Calculated properties

With EAM (force field), we obtain for CoPd$_4$Ni$_2$Cu [P4mm, no. 99] an atomic volume of 13.2 Å³/atom.
With evGW0@r²SCAN, we obtain for Cu$_2$ZnSiS$_3$Te [Amm2, no. 38] (Cm order with 42% unlike pairs) a calculated band gap E$_g$ of 1.57 eV.
Calculations on Rb$_2$CaMgSb$_2$ [P$\bar{4}$m2, no. 115] (-0.5% uniaxial strain along [001]) with evGW0@r²SCAN yield a calculated band gap E$_g$ of 2.23 eV.
Calculations on KTaO3 [Pm-3m] (-0.5% biaxial strain in the (110) plane) with hybrid DFT (HSE06) (remark: doubtful) yield a directionally averaged hole effective mass (harmonic mean) of 1.421 m₀.
With hybrid DFT (HSE06), we obtain for Ti$_2$NiLi$_5$ [I4/mmm, no. 139] (on the lattice of Ti2NiZn5) a calculated band gap E$_g$ of 0.00 eV.
With DFT (r2SCAN), we obtain for Au$_4$SnSb [P4mm, no. 99] an incompressibility of 99 GPa.
Calculations on NbAg$_2$ [P6/mmm, no. 191] with BLYP yield a min. optical phonon freq. at Γ (imag. as negative) of 48.04 cm-1.
With DFT (PBEsol), we obtain for ScCsSe$_2$ [R$\bar{3}$m, no. 166] an atomic volume of 28.1 Å³/atom.